Simulation summary

| compound | system | theory | remark | minimum segregation energy over all sites, relative to the most stable bulk Ru site (negative if bound) [eV] |
|---|---|---|---|---|
| Zn at a (101̄1)[12̄10] STGB in hcp Ru | 1.52 at/nm² of solute | RPBE | the same calculation in r2SCAN missed its lab check | -0.47 |